First-principles data

formula, system, method, remark, In 1s BE shift (initial state only) vs. mean In BE of the defect-free film [eV], "initial-state contribution to the In 1s binding energy shift, referenced to the same atom with no defect present [eV]"
amorphous phase of In-Ga-Zn-O with 2:2:1 cation stoichiometry, "In atom (bonded to 6 O; 2.67 Å from the defect) at interstitial H (charge -1; as a hydroxyl; nearest metals Ga at 2.3 Å, In at 2.6 Å, In at 2.7 Å, Ga at 2.7 Å and In at 2.9 Å)", r2SCAN, "not checked against measurements; a learned potential made the glass; the structure isn't a minimum in HSE06; metals trap two of the electrons, and in HSE06 such forms are almost never as stable as charge +1; without the cell's charged background, about 0.2 eV higher per unit of positive charge; with the core hole its sign may differ", 0.20, -0.03
InGaZnO4 in the amorphous phase, "In atom (bonded to 6 O; 3.04 Å from the defect) at interstitial H (charge +1; as a hydroxyl; nearest metals Zn at 2.3 Å, Ga at 2.4 Å, Zn at 2.8 Å, In at 3.0 Å and Ga at 3.1 Å)", r2SCAN, "not checked against measurements; a learned potential made the glass; the structure isn't a minimum in HSE06; includes a lasting rearrangement of the glass; without the cell's charged background, about 0.2 eV higher per unit of positive charge; with the core hole its sign may differ", -0.30, 0.09